Simulation summary

## gas-phase reaction GeH2(thf) → GeH2 + THF, thf: tetrahydrofuran
a collision-limit estimate on PBE0-D3(BJ) results
remark: not checked against measurements
upper bound on log10(k∞/s⁻¹) at 200 °C: 8.5
upper bound on log10(k∞/s⁻¹) at 300 °C: 9.9
upper bound on log10(k∞/s⁻¹) at 400 °C: 10.9

## otherwise bare Si(001)-2×1 with one Sb atom in the nearest like top site that isn't bonded to the site, reaction H* + H* → H2(g) (recombinative desorption) at the two atoms of one dimer (Si-H and Si-H), 2.36 nm² cell
rev-vdW-DF2//r2SCAN+rVV10 results
remark: not checked against measurements
energy change of reaction, final state = separated products: 1.86 eV
reaction energy to the adsorbed products, before desorption: 1.81 eV
energy of desorption of the gaseous product: 0.05 eV

## an O vacancy near the interface of SiO2 on the polar faces of 4H-SiC, 2.5 Å into the amorphous SiO2 from interface 2, the C face, (000-1), of 4H-SiC against SiO2, at a site bonded to 2 Si
DFT (r2SCAN) results
remark: one site in one model; the same calculation in HSE06 missed its lab check
spacing of the (q/q−1) and (q+1/q) charge transition levels, U_eff = ε(q/q−1) − ε(q+1/q), at q = +1: -0.77 eV
spacing of the (q/q−1) and (q+1/q) charge transition levels, U_eff = ε(q/q−1) − ε(q+1/q), at q = 0: 3.64 eV
spacing of the (q/q−1) and (q+1/q) charge transition levels, U_eff = ε(q/q−1) − ε(q+1/q), at q = -1: 0.45 eV

## Al2O3 on GaN(0001), Al atom (bonded to 5 O at 1.81 to 1.91 Å; 2.1 Å from the defect's centre; 1.8 Å into the amorphous Al2O3 from the interface at the Ga face (0001) of GaN) at an O vacancy (charge 0; 0.8 Å into the amorphous Al2O3 from the interface at the Ga face (0001) of GaN) in a stack
hybrid DFT (HSE06) results
remark: one small model of the interface; the glass has partly ordered
Al IAO charge (ground state): 1.26 e